Computed values

formula  symmetry  case  functional  remark  result
alpha-quartz GeO₂  -  Feᵢ migration, path: the lowest for long-range travel along one line, charge +2  hybrid DFT (HSE06)  a rival form or path lies close; the supercell may bias an open shell's anisotropy; not checked against measurements  slope of migration energy vs. tensile biaxial strain in the (001) plane -51 meV/%; minimum strain derivative of the migration barrier over orientations, uniaxial stress along [100] (tensile strain positive) -37 meV/%; (∂Em/∂ε)_max over orientations, uniaxial stress along [100], tension positive 12 meV/%
m-ZrO₂  -  Coᵢ migration, path: the lowest for long-range travel along one line, charge +2  DFT (r2SCAN)  a change of spin could lower the barrier; a rival form or path lies close; the supercell may bias an open shell's anisotropy; not checked against measurements  slope of migration energy vs. tensile biaxial strain in the (001) plane -95 meV/%; strain coefficient of the migration energy under uniaxial tension along [100] 12 meV/%
cubic Y₂O₃  -  Niᵢ migration, path: the lowest for long-range travel, charge +2  DFT (PBEsol)  the supercell may bias an open shell's anisotropy; not checked against measurements  strain derivative of the migration barrier for biaxial strain in the (001) plane (tensile positive), minimum over orientations -47 meV/%; strain derivative of the migration barrier for biaxial strain in the (001) plane (tensile positive), maximum over orientations 13 meV/%; minimum strain derivative of the migration barrier over orientations, uniaxial stress along [110] (tensile strain positive) -58 meV/%; (∂Em/∂ε)_max over orientations, uniaxial stress along [110], tension positive 58 meV/%
wurtzite ZnO  P63mc  Fe migration by the interstitial mechanism, path: the lowest for long-range travel within one plane, charge +2  hybrid DFT (HSE06)  a rival form or path lies close; the supercell may bias an open shell's anisotropy; not checked against measurements  slope of migration energy vs. tensile biaxial strain in the (001) plane -30 meV/%; minimum strain derivative of the migration barrier over orientations, uniaxial stress along [100] (tensile strain positive) -34 meV/%; (∂Em/∂ε)_max over orientations, uniaxial stress along [100], tension positive 18 meV/%